DFT results

transition-state theory on RPBE//r2SCAN+rVV10 predicts that the reaction O-SiH(NMe2)2* → O-SiH2(NMe2)* + MeN=CH2 (β-hydride elimination; following O-H* + SiH(NMe2)3 → O-SiH(NMe2)2* + HNMe2; the grafted Si is bonded to one O of the surface) on amorphous SiO2 with 4.1 OH per nm² (1.45 nm² cell) (remark: not checked against measurements; one patch of a glass that a learned potential made) has a decadic logarithm of the kinetic constant for passing over the barrier, k in s⁻¹, at 100 °C of -28.0, a decadic logarithm of the kinetic constant for passing over the barrier, k in s⁻¹, at 200 °C of -19.6, a decadic logarithm of the kinetic constant for passing over the barrier, k in s⁻¹, at 300 °C of -14.1 and a decadic logarithm of the kinetic constant for passing over the barrier, k in s⁻¹, at 400 °C of -10.2.
LAK on r2SCAN geometries predicts that a Zn atom (bonded to 4 O; 3.31 Å from the defect) at interstitial H (charge +1; as a hydroxyl; nearest metals Ga at 2.3 Å, Ga at 2.4 Å, Zn at 2.6 Å, Zn at 2.6 Å and Ga at 2.9 Å) in amorphous InGaZnO4 (remark: such values missed their lab check; a learned potential made the glass) has a ⁶⁷Zn C_Q of -13.5 MHz.